Calculated properties

r²SCAN+rVV10 run on unsupported (100) nanosheet comprising 6 cationic layers of antipolar Pbca-HfO₂, 10.0 × 5.2 × 5.0 Å cell setting, surface peroxide formed by adding 2 O per face per 26 Å² cell (remark: not checked against measurements) finished: surface energy (mean of both faces, relative to the crystal and free O2 at 0 K) = 2.4 J m-2, energy above the monoclinic bulk (space group P21/c), with O₂ referenced to the free molecule at 0 K = 686.3 meV per cation, total energy of the corresponding bulk phase relative to the bulk m-phase (P21/c) = 24.0 meV per cation, reaction energy per O added to the bare film as a peroxide from O₂ (negative if favourable) = 0.042 eV, absolute difference in E_vac between the top and bottom surfaces = 1.33 eV, ΔIP vs. bare film (bulk VBM reference, mean of both surfaces) = 1.07 eV
LDA on r²SCAN+rVV10 geometries run on unsupported (211) nanosheet comprising 5 cationic layers of antipolar Pbca-ZrO₂, Miller indices referred to a 10.1 × 5.3 × 5.1 Å cell, clean surface (remark: not checked against measurements) finished: surface energy (mean of both faces) = 1.4 J m-2, energy above the bulk monoclinic (P21/c) polymorph = 434.1 meV per cation, total energy of the corresponding bulk phase relative to the bulk m-phase (P21/c) = 26.4 meV per cation, absolute difference in E_vac between the top and bottom surfaces = 0.00 eV
r²SCAN on r²SCAN+rVV10 geometries run on free-standing (110) film of 3 cation layers cut from zinc blende (F-43m) GaN, Miller indices referred to a 4.5 × 4.5 × 4.5 Å cell, clean surface (remark: not checked against measurements) finished: surface energy (mean of both faces) = 2.1 J m-2, E − E_bulk(wurtzite, P63mc) = 1266.5 meV per cation, energy of the crystal that it was cut from relative to the bulk wurtzite (P63mc) phase = 13.8 meV per cation, absolute difference in E_vac between the top and bottom surfaces = 0.00 eV
r²SCAN on r²SCAN+rVV10 geometries run on a free-standing (-111) film of 5 cation layers cut from monoclinic (P21/c) Hf0.5Zr0.5O2, Hf and Zr in alternate planes, with 1 H2O taken up on each face per 44 Å² cell (remark: the same calculation in r2SCAN+rVV10 missed its lab check) finished: surface energy (mean of both faces, relative to the crystal and free H2O at 0 K) = 0.7 J m-2, ΔE per adsorbed H₂O with respect to the clean film (negative when adsorption is favored) = -1.494 eV
one-shot HSE06 on r²SCAN+rVV10 orbitals and geometries run on freestanding (101̄0)-oriented film of wurtzite ZnO (P63mc, 6 cation layers thick), 2×1 supercell, 2 H₂O adsorbed on each surface per 34 Å² cell (remark: the same calculation in r2SCAN+rVV10 missed its lab check) finished: surface energy (mean of both faces, relative to the crystal and free H2O at 0 K) = -0.2 J m-2, ΔE per adsorbed H₂O with respect to the clean film (negative when adsorption is favored) = -1.267 eV
LDA on r²SCAN+rVV10 geometries run on a free-standing (0001) film of 8 cation layers cut from α (corundum, R-3c) Al2O3, indexed on a 4.8 × 4.8 × 13.0 Å cell, with 2 H2O taken up on each face per 20 Å² cell (remark: the same calculation in r2SCAN+rVV10 missed its lab check) finished: surface energy (mean of both faces, relative to the crystal and free H2O at 0 K) = -0.8 J m-2, ΔE per adsorbed H₂O with respect to the clean film (negative when adsorption is favored) = -1.697 eV
r²SCAN+rVV10//rev-vdW-DF2 run on Ni2Si in Pnma, (102) surface, outer planes as cut: Si/Si/Si/Si at depths of 0.0/0.1/0.2/0.3 Å, axes: 5.0 × 3.7 × 7.0 Å (remark: not checked against measurements) finished: surface energy (at mid-range chemical potentials) = 2.6 J m-2
r²SCAN+rVV10 run on 3-cation-layer rutile (P42/mnm) SnO₂(001) slab in vacuum, no adsorbates (remark: not checked against measurements) finished: surface energy (mean of both faces) = 2.5 J m-2, energy relative to bulk rutile (P42/mnm) = 2338.4 meV per cation, absolute difference in E_vac between the top and bottom surfaces = 0.00 eV
PBEsol run on Ru in P63/mmc, (1 1 -2 11) surface, unreconstructed, vicinal to (0001) (remark: not checked against measurements) finished: surface energy = 3.5 J m-2
optB88-vdW//rev-vdW-DF2 run on TiSi (titanium silicide) in Pnma, No. 62, (011) slab, outer planes as cut: Ti2/Si2/Si2/Ti2 at depths of 0.0/0.8/1.4/2.2 Å, axes: 6.5 × 3.6 × 5.0 Å (remark: not checked against measurements) finished: surface energy = 2.2 J m-2
r²SCAN+rVV10 run on free-standing (01-11) film of 6 cation layers cut from hexagonal (P-3m1) La2O3, indexed using lattice parameters 3.9, 3.9 and 6.1 Å, 2×1 simulation cell, 1 H₂O per 55 Å² added to each of the two surfaces (remark: this method missed its lab check) finished: surface energy (mean of both faces, relative to the crystal and free H2O at 0 K) = 0.4 J m-2, ΔE per adsorbed H₂O with respect to the clean film (negative when adsorption is favored) = -1.716 eV
one-shot HSE06 on r²SCAN+rVV10 orbitals and geometries run on anatase TiO₂ (110) (bulk I41/amd, free-standing slab, 12 cation layers), H₂O coverage of 1 per 25 Å² on each side (remark: the same calculation in r2SCAN+rVV10 missed its lab check) finished: surface energy (mean of both faces, relative to the crystal and free H2O at 0 K) = 0.3 J m-2, ΔE per adsorbed H₂O with respect to the clean film (negative when adsorption is favored) = -1.412 eV
one-shot HSE06 on r²SCAN+rVV10 orbitals and geometries run on isolated slab of 6 cation layers cut parallel to the (001) plane of β-Ga₂O₃ (space group C2/m), indexed on a 12.2 × 3.0 × 5.8 Å cell, 2×1 cell, with 1 × (O added as a peroxide) on each face per 37 Å² cell (remark: not checked against measurements) finished: surface energy (mean of both faces, relative to the crystal and free O2 at 0 K) = 1.5 J m-2, energy relative to the bulk β (C2/m) phase and free O2 at 0 K = 290.7 meV per cation, reaction energy per O added to the bare film as a peroxide from O₂ (negative if favourable) = 0.124 eV, ΔIP vs. bare film (bulk VBM reference, mean of both surfaces) = -1.77 eV
PBEsol run on Ni-Al compound NiAl in Pm3̄m, No. 221, (4 3 1̄)-oriented surface, non-reconstructed, misoriented from the (110) plane (remark: not checked against measurements) finished: surface energy = 2.0 J m-2